Simulation summary

Task: estimate the LDA result for NiCo3Si8 in Cmmm, #65 (ε_biax = +1% in the (001) plane).
Answer: longest Co–neighbour distance in the first coordination sphere 2.312 Å and lattice strain Δd/d_0 of the (001) planes -0.849 %

Q: What does GGA-PBE give for CoIrRuTa in Pmmm, #47?
A: The longest Co–neighbour distance in the first coordination sphere is 2.720 Å.

Q: What does GGA-PBEsol give for NiCoFeMn in Pmm2, #25 (ε_biax = -1.6% in the (001) plane)?
A: The longest Co–neighbour distance in the first coordination sphere is 2.503 Å and the lattice strain Δd/d_0 of the (001) planes is 1.015 %.

Q: What does GGA-PBE give for CoFe3B2 in Fmm2, #42 (under uniaxial strain of +2.4% in the [010] direction)?
A: The longest Co–neighbour distance in the first coordination sphere is 2.711 Å and the average transverse strain is -0.568 %.

Q: What does GGA-PBEsol give for Hg2CoHf3Y3 in Amm2, #38 (under uniaxial strain of -2.4% in the [010] direction)?
A: The longest Co–neighbour distance in the first coordination sphere is 2.965 Å and the average transverse strain is 0.889 %.

Task: estimate the GGA-PBE result for NiCo6Fe7 in P2/m, #10 (ε_biax = +0.5% in the (001) plane).
Answer: longest Co–neighbour distance in the first coordination sphere 2.480 Å and lattice strain Δd/d_0 of the (001) planes -0.526 %

Task: estimate the GGA-PBE result for PdCoSi2 in P2_1, #4 (ε_biax = -0.8% in the (001) plane).
Answer: longest Co–neighbour distance in the first coordination sphere 2.893 Å and lattice strain Δd/d_0 of the (001) planes 1.110 %

Task: estimate the GGA-PBE result for Mn2CoNi in Pmmm (-1.2% biaxial strain in the (010) plane).
Answer: longest Co–neighbour distance in the first coordination sphere 2.500 Å and lattice strain Δd/d_0 of the (010) planes 1.033 %

Q: What does r²SCAN give for Sn3Co3Si in Cm, #8 (ε_biax = +1% in the (001) plane)?
A: The longest Co–neighbour distance in the first coordination sphere is 2.990 Å and the lattice strain Δd/d_0 of the (001) planes is -1.282 %.

Q: What does GGA-PBEsol give for Co2Fe2Mn in Imm2, #44 (remark: doubtful)?
A: The longest Co–neighbour distance in the first coordination sphere is 2.461 Å.

Task: estimate the GGA-PBE result for Co2Ir in Immm, #71.
Answer: longest Co–neighbour distance in the first coordination sphere 2.626 Å

Q: What does GGA-PBEsol give for CoNi2Si6 in Immm?
A: The longest Co–neighbour distance in the first coordination sphere is 2.304 Å.

Task: estimate the rev-vdW-DF2 result for CuCoTe3 in C2/m, #12 (ε_biax = +2% in the (001) plane).
Answer: longest Co–neighbour distance in the first coordination sphere 2.615 Å and lattice strain Δd/d_0 of the (001) planes -2.425 %